DFT results

DFT-PBE run on C5 Nb1 Ta2 Ti2 (space group C2/m, No. 12), +0.75% biaxial strain in the (100) plane finished: unit-cell edge length a = 10.36 Å, cell length b = 3.158 Å, c-axis length = 7.723 Å, crystallographic density Dx = 9.247 g/cm^3, mean distance to the closest neighbouring atom = 2.184 Å, minimum first-shell distance around C = 2.165 Å
DFT-PBE run on ordered AlAs₀.₅Sb₀.₅ (space group R3m, No. 160), -0.75% biaxial strain in the (0001) plane finished: unit-cell edge length a = 4.198 Å, c-axis length = 20.85 Å, crystallographic density Dx = 3.924 g/cm^3, mean distance to the closest neighbouring atom = 2.535 Å, minimum first-shell distance around Sb = 2.627 Å, maximum first-shell Sb–neighbour separation r_max = 2.688 Å
DFT-PBE run on Br2 P1 Pb2 Rb1 (space group P6̄m2, No. 187), -2% biaxial strain in the (0001) plane finished: unit-cell edge length a = 4.215 Å, c-axis length = 12.71 Å, crystallographic density Dx = 5.866 g/cm^3, mean distance to the closest neighbouring atom = 3.168 Å, minimum first-shell distance around Br = 3.367 Å, maximum first-shell Br–neighbour separation r_max = 3.368 Å
DFT-PBEsol run on Al1 Fe4 Zr1 (space group Pmma, No. 51), no spin finished: unit-cell edge length a = 4.730 Å, cell length b = 4.677 Å, c-axis length = 6.702 Å, crystallographic density Dx = 7.651 g/cm^3, mean distance to the closest neighbouring atom = 2.404 Å
DFT (r2SCAN) run on Hf2ZrO6 (space group P-3m1) finished: unit-cell edge length a = 3.573 Å, c-axis length = 8.752 Å, crystallographic density Dx = 9.339 g/cm^3, mean distance to the closest neighbouring atom = 2.178 Å
PBE+U run on B2 Co1 F1 O4 (space group P3₂, No. 145) finished: unit-cell edge length a = 6.767 Å, c-axis length = 6.251 Å
rev-vdW-DF2 run on ordered NiCl₁.₅Br₀.₅ (space group C2/m, No. 12), +2% biaxial strain in the (001) plane finished: unit-cell edge length a = 12.34 Å, cell length b = 7.134 Å, c-axis length = 6.054 Å, crystallographic density Dx = 3.989 g/cm^3, mean distance to the closest neighbouring atom = 2.427 Å, minimum first-shell distance around Ni = 2.406 Å
DFT-PBEsol run on ordered InP₀.₄As₀.₆ (space group R3m, No. 160) finished: unit-cell edge length a = 4.244 Å, c-axis length = 51.98 Å, crystallographic density Dx = 5.288 g/cm^3, mean distance to the closest neighbouring atom = 2.580 Å
DFT-PBE run on Co6 Ge3 Li1 Si3 (space group P6̄m2, No. 187), at 3 GPa finished: unit-cell edge length a = 4.955 Å, c-axis length = 7.456 Å, crystallographic density Dx = 6.942 g/cm^3, mean distance to the closest neighbouring atom = 2.360 Å, mean distance between the lithium site and the 2 closest atoms = 2.465 Å
DFT-PBEsol run on Al2 Ga1 In3 Se4 Te2, 2D sheet, +1.5% uniaxial strain along a shortest lattice vector finished: unit-cell edge length a = 4.025 Å, cell length b = 20.41 Å, mean distance to the closest neighbouring atom = 2.531 Å, distance between the outermost atomic planes = 5.538 Å, minimum first-shell distance around Ga = 2.435 Å, maximum first-shell Ga–neighbour separation r_max = 2.606 Å
DFT-PBEsol run on Ba3 Hf1 O9 Sn2 (space group P4/mmm, No. 123), -1% uniaxial strain along [110] finished: unit-cell edge length a = 4.124 Å, c-axis length = 12.38 Å, crystallographic density Dx = 7.666 g/cm^3, mean distance to the closest neighbouring atom = 2.229 Å, minimum first-shell distance around O = 2.060 Å, maximum first-shell O–neighbour separation r_max = 2.067 Å
DFT-PBE run on L12 Pt3Ga (space group Pm-3m) finished: unit-cell edge length a = 3.939 Å, crystallographic density Dx = 17.80 g/cm^3, mean distance to the closest neighbouring atom = 2.785 Å, minimum first-shell distance around Ga = 2.785 Å, maximum first-shell Ga–neighbour separation r_max = 2.785 Å [measured: a = 3.892 Å (γ', AuCu3 type)]